DFT results

| Formula | Symmetry | Case | Functional | ΔE_f [eV per atom] |
|---|---|---|---|---|
| BiSbSeTe2 | R3m | sheet, 1 layer | PBE+D3(BJ) | -0.16 |